First-principles data

| Crystal | Case | Method | Remark | Result |
|---|---|---|---|---|
| IrO2/o-Hf0.5Zr0.5O2/IrO2 stack in short circuit ((001)-oriented Pca2_1 film, O-terminated (100) electrodes) | 8 cation planes thick, ordered alloy, rutile IrO2 strained to fit the film, abrupt single-domain model, polarization counted from cubic fluorite | TASK on r²SCAN+rVV10 geometries | not checked against measurements; the film became distorted at an interface | out-of-plane E-field in the film (negative if depolarizing) -10.7 MV/cm |
| bare Pt(111) | one impact of a neutral 14.3 eV Xe atom, incident at 45° from the normal, on a line that passes 1.71 Å from Pt at the top and 0.47 Å from Pt at the top, slab at 0 K, depths below the host's highest atom, negative above it | r²SCAN molecular dynamics | one trajectory, not a mean | nearest-neighbor distance dNN of the projectile at 1.3 fs 4.44 Å; nearest-neighbor distance dNN of the projectile at 16.5 fs 3.99 Å; nearest-neighbor distance dNN of the projectile at 30.6 fs 3.65 Å; nearest-neighbor distance dNN of the projectile at 44.8 fs 3.15 Å; nearest-neighbor distance dNN of the projectile at 59 fs 2.64 Å; nearest-neighbor distance dNN of the projectile at 73.7 fs 2.22 Å |
| amorphous Ga-Zn-O with Ga:Zn = 1:2 | Zn atom (bonded to 4 O; 3.37 Å from the defect) at interstitial H (charge +1; as a hydroxyl; nearest metals Zn at 2.5 Å, Zn at 2.5 Å, Zn at 2.5 Å, Zn at 2.9 Å and Ga at 2.9 Å) | LAK on r²SCAN geometries | such values missed their lab check; a learned potential made the glass | C_Q (e²qQ/h) of ⁶⁷Zn -12.3 MHz |
| the gas-phase ion-pair formation e⁻ + GeOBr → GeO⁺ + Br⁻ + e⁻ | - | CCSD(T)//ωB97X-D3(BJ) | not checked against measurements | Eth (thermochemical, 0 K) 8.53 eV |
| dissociation of gaseous Fe(CO)3 into Fe(CO)2 and CO | - | B2GP-PLYP-D3(BJ)//ωB97X-D3(BJ) | not checked against measurements; spin-contaminated | energy required to break the bond at T = 0 K 1.34 eV |
| bare a-InGaZnO4 | N atom (in C10H30N5Ta; bonded to 2 C and Ta; one of 3 alike) of reacted Ta(NMe2)5 (split into C8H24N4Ta (on Ga and O) and C2H6N (on Ga)), coverage 0.86 per nm² | HSE06 ΔSCF on r²SCAN+rVV10 geometries | its lab check passed, but had no case like this; one small patch, and a learned potential made the glass; other products may be lower | N 1s XPS peak position on a binding-energy scale zeroed at the adsorbate-free surface's vacuum level and calibrated with one measured line 403.93 eV |
| isolated Ru adatom on Cu(100) under 1.5% biaxial tensile strain | - | r²SCAN+rVV10 | this method missed its lab check on metal adatoms | Eb of the adatom relative to the free atom (negative = bound) -3.909 eV |
| SiH2Cl2 adsorbed on Si-terminated NbSi2(10-12) | - | rev-vdW-DF2 | some starts fell apart, so it may be short-lived | d_min(Si–Nb), adsorbate Si to surface Nb 2.66 Å; shortest adsorbate-surface Si-Si bond length 2.68 Å; d_min(H–Nb), adsorbate H to surface Nb 1.90 Å; d_max(Cl-Si) within the adsorbate 2.12 Å; d_max(Si-H) within the adsorbate 1.70 Å |